compound	system	theory	remark	lower limit of log10 of the uptake rate on TiN(100) over that on Si3N4 (150 °C)	lower limit of log10 of the uptake rate on TiN(100) over that on Si3N4 (250 °C)	lower limit of log10 of the uptake rate on TiN(100) over that on Si3N4 (350 °C)	upper limit of log10 of the uptake rate on TiN(100) over that on Si3N4 (150 °C)	upper limit of log10 of the uptake rate on TiN(100) over that on Si3N4 (250 °C)	upper limit of log10 of the uptake rate on TiN(100) over that on Si3N4 (350 °C)
bare TiN(100) versus amorphous Si3N4 with 4.3 NH2 and 4.3 NH per nm²	initial uptake of tricarbonyl(trimethylenemethane)ruthenium after the inhibitor ethanol (100 Pa; a full layer wherever it stays), precursor at 10 Pa	transition-state theory on optB88-vdW//r²SCAN+rVV10 (no better than guessing on published processes)	r2SCAN+rVV10 missed its lab check on sticking probabilities; first steps on ideal surfaces, not a film's selectivity; one patch of a glass that a learned potential made; the limits are for a further step that takes 1 s or no time; the slab has a lower form; this approach missed its lab check on selectivity; uptake on Si3N4 is rough; uptake on TiN(100) may be too low	-21.7	-18.6	-17.7	-16.8	-13.3	-10.9